Computed values

When the Zr2TiSi2(100) surface (P4/mbm) (d_slab = 3.4 Å) is calculated with GAM, the average DOS within approximately ±0.2 eV of the Fermi level is 1.480 states/eV per atom.
We ran DFT-LDA on the TaFe(110) surface (Pm-3m) (d_slab = 10.7 Å) and found that its average DOS within approximately ±0.2 eV of the Fermi level is 0.848 states/eV per atom, its electron spin polarization in an energy window around EF is 34.90 %, its maximum site-projected spin moment is 0.691 μB, its E_MCA (positive: easy axis, negative: easy plane) is 0.017 meV atom⁻¹, its magnetocrystalline anisotropy constant times film thickness, K·t (positive for an easy axis) is 0.220 mJ/m² and its local orbital moment on the most magnetic species is 0.019 μB.
We ran GGA-PBEsol on a (100) film of NiAu5 (about 13 Å thick ({100} on the underlying tetragonal axes), with Ag for the outermost Au) and found that its average DOS within approximately ±0.2 eV of the Fermi level is 0.510 states/eV per atom.
When a slab model of the (100) surface of LuZnSn2 (thickness ≈ 8 Å, Y substituted for the outermost Lu) is calculated with WC, the average DOS within approximately ±0.2 eV of the Fermi level is 0.598 states/eV per atom.
We ran r2SCAN meta-GGA on TiNb2B2 (P4/mbm) and found that its average DOS within approximately ±0.2 eV of the Fermi level is 0.665 states/eV per atom.
When the CoPd2Al3(101) surface (P4/mmm) (d_slab = 11.1 Å) is calculated with TM, the average DOS within approximately ±0.2 eV of the Fermi level is 0.470 states/eV per atom, the electron spin polarization in an energy window around EF is 7.75 % and the maximum site-projected spin moment is 0.502 μB.
When the Zr2CrZn(110) surface (P4/mmm) (d_slab = 9.2 Å) is calculated with HSE06 hybrid DFT, the average DOS within approximately ±0.2 eV of the Fermi level is 0.529 states/eV per atom, the electron spin polarization in an energy window around EF is -19.51 % and the maximum site-projected spin moment is 3.646 μB.
We ran HSE06+D3(BJ) on a two-dimensional crystal of Ta2AgF12 (P-1) (2 monolayers) and found that its average DOS within approximately ±0.2 eV of the Fermi level is 0.371 states/eV per atom.